Computed values

- O vacancy with one H inside, in amorphous InYO (cation ratio In:Y = 5:1), mean value over the sites: HISS + transition-state theory with r2SCAN prefactors (remark: a learned potential made the glass; not checked against measurements; in r2SCAN it would probably ionise first at some sites) log₁₀ Γ (Γ in s⁻¹), minimum-barrier hop from metal-bonded H to hydroxyl, charge +1, T = 100 °C -3.7, log₁₀ Γ (Γ in s⁻¹), minimum-barrier hop from metal-bonded H to hydroxyl, charge +1, T = 250 °C 1.1, log₁₀ Γ (Γ in s⁻¹), minimum-barrier hop from metal-bonded H to hydroxyl, charge +1, T = 400 °C 3.8
- ZrCp(NMe2)3 adsorbed on bare bixbyite Y2O3(111), undissociated, 0.52 molecules/nm²: RPBE-D3//r2SCAN+rVV10 (remark: not checked against measurements) electronic adsorption energy ΔE_ads, exothermic negative -2.42 eV
- ordered GeSe₀.₂₅S₀.₇₅ (space group P1̄, triclinic), Ge-site Rh, chemically ordered alloy, 2i lattice site, coordination shell of 2 S and 1 Se with mean radius 2.48 Å: r2SCAN+rVV10 with HSE06 band edges (remark: less sure for a partly filled d or f shell; a lower state may be missing; a charge may not be stable) (1-/2-) double acceptor level above the valence band 1.05 eV, (1-/2-) double acceptor level below the conduction band 0.56 eV
- a-Ga-Zn-O (cation ratio Ga:Zn = 2:1), O atom (bonded to 3 Ga; 3.58 Å from the defect) at interstitial H (charge +1; as a hydroxyl; nearest metals Ga at 2.4 Å, Zn at 2.5 Å, Zn at 2.6 Å, Ga at 2.8 Å and Ga at 3.1 Å): DFT (r2SCAN) (remark: not checked against measurements; a learned potential made the glass; without the cell's charged background, about 0.2 eV higher per unit of positive charge; with the core hole its sign may differ) initial-state O 1s binding energy relative to the average for oxygen in the defect-free film 0.37 eV, initial-state contribution to the O 1s binding energy shift, referenced to the same atom with no defect present 0.26 eV
- α-cristobalite SiO₂(101) with 4.9 single Si-OH groups per nm², reaction O-H* + O-Hf(NEtMe)3* → (O)2Hf(NEtMe)2* + HNEtMe (later ligand exchange; following O-H* + Hf(NEtMe)4 → O-Hf(NEtMe)3* + HNEtMe; the grafted Hf is bonded to one O and one OH of the surface), 1.63 nm² simulation cell: ωB97M-V//r2SCAN+rVV10 (remark: r2SCAN+rVV10 missed its lab check on barriers) activation barrier, largest rise from a minimum to a saddle 0.07 eV
- α-Al₂O₃ (space group R3̄c, rhombohedral), defect pair of O-site F and Al-site Hf, charge -2, atom: F with 2 Al at 1.82 to 1.93 Å, 5 O at 2.16 to 2.36 Å and 1 Hf at 2.18 Å, part of the defect: HSE06 ΔSCF on r2SCAN geometries (remark: such values missed their lab check, which had only other elements) F 1s core-level shift with respect to F_O in the +1 charge state -4.30 eV
- fluorinated monoclinic HfO₂(1̄11) surface at a F coverage of 18.3 nm⁻², reaction Hf* + F* + Zn(C2H5)2(g) → Hf(C2H5)* + ZnF(C2H5)(g) at a top Hf atom (originally bonded to 6 F; already out on the surface, 6.3 Å from its lattice site), on a reconstructed surface, cell area 1.31 nm²: RPBE//r2SCAN+rVV10 (remark: not checked against measurements; the surface has many rebuilt forms, and lower ones may exist; the surface is metastable, as it has a lower form) reaction energy ΔE for taking up the ligand 1.22 eV
- bare ruthenium (0001) substrate, band of the in-plane vibration of H bonded to three Ru (the lower in wavenumber of 2 such; one mode per cell) at the reacting site after the step NMe2* → MeN=CH2* + H* (earlier: NMe2 is adsorbed alone), slab model with a cell area of 1.0 nm²: DFT (PBEsol) (remark: such values missed their lab check in r2SCAN+rVV10; the product may have lower forms) vibrational frequency in the harmonic approximation 824 1/cm
- the aqueous cleavage of the Si-O bond of SiF3-OSi(OH)3 (a cluster model of SiO2) by water (helped by F⁻), 3 further explicit waters, etchant at 1 mol/L, associative path: LC-ωPBE-D3(BJ)/SMD//B3LYP-D4 (remark: this method missed its lab check) free energy of the product complex with respect to the isolated reactants at 25 °C -18.0 kJ/mol
- hydroxylated anatase TiO₂(001) slab with 4.7 terminally bound OH per nm² of surface, reacted NF3 (split into NO (with O from the slab, with no bond to the surface) and 3 × F (on Ti)), at a coverage of 0.78/nm²: r2SCAN on r2SCAN+rVV10 geometries (remark: the real surface's full reconstruction is left out; other products may be lower) vacuum-level shift upon adsorption (vs. the adsorbate-free surface) -0.73 eV
- dissociation of SiH₃N(C(CH₃)(NCH(CH₃)₂))(CH(CH₃)₂)* into SiH₂N(C(CH₃)(NCH(CH₃)₂))(CH(CH₃)₂)* and H* on the Co(0001) surface: optB88-vdW//rev-vdW-DF2 (remark: the same calculation in rev-vdW-DF2 missed its lab check; a lower, chelated state may have been missed; the path may rise further; it probably has a faster way to split; only an estimate, as no saddle converged; further bonds break past the saddle) E_TS − E_IS, with the adsorbed reactant as initial state 0.14 eV
- amorphous Ga-Zn oxide (Ga:Zn = 1:5), Zn atom (bonded to 3 O; to 4 O without the defect; 2.29 Å from the defect) at an O vacancy (charge +2; the missing O was bonded to 1 Ga and 2 Zn; nearest metals Zn at 2.2 Å, Zn at 2.3 Å, Ga at 2.7 Å, Ga at 3.1 Å and Zn at 3.3 Å): DFT (r2SCAN) (remark: such values missed their lab check; a learned potential made the glass; includes a lasting rearrangement of the glass) QCC C_Q for Zn-67 53.7 MHz, asymmetry parameter η of the electric field gradient tensor 0.36
- gas-phase dissociative electron attachment e⁻ + SnMe3(OMe) → SnMe3 + OCH3⁻: CCSD(T)//ωB97X-D3(BJ) (remark: not checked against measurements) reaction threshold energy from thermochemistry at 0 K 2.08 eV
- gaseous PbBr3, name: lead tribromide: binary-encounter-Bethe (BEB) theory on G0W0 levels//ωB97X-D3(BJ) (remark: not checked against measurements; too low, as an outer core shell is left out) electron-impact ionisation rate coefficient for Maxwellian electrons at kT = 2 eV 6.5e-16 m³/s, electron-impact ionisation rate coefficient for Maxwellian electrons at kT = 3 eV 5.3e-15 m³/s, electron-impact ionisation rate coefficient for Maxwellian electrons at kT = 5 eV 3.2e-14 m³/s, electron-impact ionisation rate coefficient for Maxwellian electrons at kT = 10 eV 1.5e-13 m³/s
- Ir(111)-(2×2)-O (θ = 1/4, fcc sites), surface Ir atom (bonded to 9 Ir, and to Cl of the adsorbate; 1.2 Å below the adsorbate-free surface's top heavy atom; one of 2 alike) beside intact adsorbed NbCl5, at a coverage of 0.98/nm²: PBEsol ΔSCF on r2SCAN+rVV10 geometries (remark: its lab check passed, but had no case like this; partly dissociated, with a bond stretched by over 18%; at best metastable, as a reacted form is lower; a bond of the surface opens) Ir 4f7/2 binding energy (referenced to the Fermi level, calibrated to one measured line) 60.52 eV, iridium 4f7/2 core-electron binding energy shift (ΔCEBE) from the same level in the substrate -0.29 eV
- oxygen vacancy near the interface of silicon (001) with HfSiO₄, in amorphous HfSiO₄, 4.0 Å from interface 1 (HfSiO₄ on the top Si(001) surface), site bonded to 2 Hf and 1 Si: TASK (remark: one site in one model; shallow levels aren't counted) stable charge state at the Si VBM 1 e, stable defect charge at the n-type limit of the Si gap (E_F = E_CBM) 0.00 e